When the reaction Me-amd* → CH3CNCH3* + CH3N* on Si-terminated MnP-type RhSi(011) (axes b < a < c) (Me-amd: N,N'-dimethylacetamidinate) is calculated with r2SCAN+rVV10//rev-vdW-DF2 (remark: not checked against measurements), the energy of reaction with all species adsorbed separately is 0.99 eV. When the reaction Mo(CO)6 → Mo(CO)5* + CO* at a full inhibitor layer of pivalic acid (bound by tBuCOOH → C5H9O* + O* + ½ H2; 2.6 per nm²), less one molecule per cell, on bare Mo(110) (1.54 nm² cell, gas at 10 Pa) is calculated with transition-state theory on optB88-vdW//r2SCAN+rVV10 (remark: not checked against measurements; with estimated vibrations), the log10 of the site-normalized net reaction rate in s⁻¹ at 150 °C, with competing channels neglected is 4.2, the log10 of the site-normalized net reaction rate in s⁻¹ at 250 °C, with competing channels neglected is 4.2 and the log10 of the site-normalized net reaction rate in s⁻¹ at 350 °C, with competing channels neglected is 4.1.